amorphous Ga-Zn oxide (Ga:Zn = 5:1), O atom (bonded to 3 Ga; 2.82 Å from the defect) at an O vacancy (charge 0; the missing O was bonded to 3 Ga; nearest metals Ga at 1.5 Å, Ga at 1.7 Å, Ga at 2.4 Å, Ga at 3.1 Å and Ga at 3.4 Å) by r²SCAN (remark: not checked against measurements; a learned potential made the glass; with the core hole its sign may differ) => initial-state O 1s binding-energy shift (relative to its element's mean in the defect-free film) 0.75 eV, initial-state O 1s binding-energy shift (relative to the same atom without the defect) 0.24 eV
amorphous indium-gallium oxide (1:2 In:Ga), O atom (bonded to 1 In and 2 Ga; 2.86 Å from the defect) at an O vacancy holding one H (charge +1; as H on metal; the missing O was bonded to 3 Ga; nearest metals Ga at 1.7 Å, Ga at 1.9 Å, Ga at 2.2 Å, In at 3.2 Å and Ga at 3.7 Å) by r²SCAN (remark: not checked against measurements; a learned potential made the glass; includes a lasting rearrangement of the glass; without the cell's charged background, about 0.2 eV higher per unit of positive charge; with the core hole its sign may differ) => initial-state O 1s binding-energy shift (relative to its element's mean in the defect-free film) 0.14 eV, initial-state O 1s binding-energy shift (relative to the same atom without the defect) -0.03 eV